Calculated properties

When a-ZrO₂-La₂O₃ (molar ratio 86.4:13.6) is calculated with r2SCAN with HSE06's shift (remark: a learned potential made the glass), the theoretical Tauc optical gap is 5.16 eV and the optical constant n at 633 nm is 2.146.
We ran r2SCAN with HSE06's shift on amorphous As39Si17Sb11Se33 (remark: a learned potential made the glass; this method failed a lab check: Tauc gap, between like materials) and found that its theoretical Tauc optical gap is 1.21 eV.
When amorphous Hf36Al29Zr23Si12 oxynitride with 11% N is calculated with r2SCAN with HSE06's shift (remark: a learned potential made the glass), the theoretical Tauc optical gap is 4.54 eV and the optical constant n at 633 nm is 2.021.
When amorphous Ge29Se48Te23 is calculated with r2SCAN with HSE06's shift (remark: a learned potential made the glass; this method failed a lab check: Tauc gap, between like materials), the theoretical Tauc optical gap is 1.14 eV.
When a-Y₂O₃-Al₂O₃-Ta₂O₅ (molar ratio 44:31:25) is calculated with r2SCAN with HSE06's shift (remark: a learned potential made the glass), the theoretical Tauc optical gap is 5.27 eV and the optical constant n at 633 nm is 1.932.
When a-HfO₂-ZrO₂-Al₂O₃ (molar ratio 63.8:29.8:6.4) is calculated with r2SCAN with HSE06's shift (remark: a learned potential made the glass), the theoretical Tauc optical gap is 5.27 eV and the optical constant n at 633 nm is 2.099.
We ran r2SCAN with HSE06's shift on amorphous Ge55Ta45 oxide (remark: a learned potential made the glass) and found that its theoretical Tauc optical gap is 4.91 eV and its optical constant n at 633 nm is 1.924.
We ran r2SCAN with HSE06's shift on a-Se₄₈Ge₄₀Sb₁₂ (remark: a learned potential made the glass; this method failed a lab check: Tauc gap, between like materials) and found that its theoretical Tauc optical gap is 0.880 eV.